We ran DFT (LDA) on perovskite-type CaTiO$_3$ ((001)-oriented film under 0% biaxial strain, Pnma phase, pseudocubic axes with a ≤ b, single domain, constant strain, T = 0 K) (remark: the same calculation in r2SCAN+rVV10 missed its lab check; functionals disagree over twofold along one direction; r2SCAN+rVV10 overestimates undoped CaTiO3's permittivity) and found that its minimum eigenvalue of the total (electronic + ionic) dielectric tensor is 173, its second-largest principal static dielectric constant is 194 and its max. principal static k-value is 207.

When perovskite-type SrTiO$_3$ (stress-free, space group Cc, pseudocubic axes a ≤ b ≤ c, single domain at 0 K and fixed strain) is calculated with r2SCAN+rVV10 with PBEsol's Born charges and ε∞ (remark: this method missed its lab check; functionals disagree on whether it's polar; the soft mode is very sensitive to the pseudopotentials; the cell is polar, so this may be a frozen ferroelectric's response; its symmetry isn't settled; omits the quantum motion that keeps real SrTiO3 non-polar), the minimum eigenvalue of the total (electronic + ionic) dielectric tensor is 337, the second-largest principal static dielectric constant is 580 and the max. principal static k-value is 1040.

When perovskite BaZrO3 ((111) film at 0% biaxial strain, space group C2/m, pseudocubic axes a ≤ b ≤ c, single domain at 0 K and fixed strain) is calculated with r2SCAN+rVV10 with PBEsol's Born charges and ε∞ (remark: not checked against measurements; its symmetry isn't settled), the minimum eigenvalue of the total (electronic + ionic) dielectric tensor is 47.8, the second-largest principal static dielectric constant is 49.1 and the max. principal static k-value is 49.2.

When rutile TiO2 with 1 V for Ti and 1 N for O in 8 formula units (lowest arrangement found, stress-free, space group Cm, the ideal rutile cell's axes a ≤ b, single domain at 0 K and fixed strain) is calculated with DFT-PBEsol (remark: the same calculation in r2SCAN+rVV10 missed its lab check; the cell is polar, so this may be a frozen ferroelectric's response; undoped rutile TiO2 comes out much too soft), the minimum eigenvalue of the total (electronic + ionic) dielectric tensor is 115, the second-largest principal static dielectric constant is 117 and the max. principal static k-value is 260.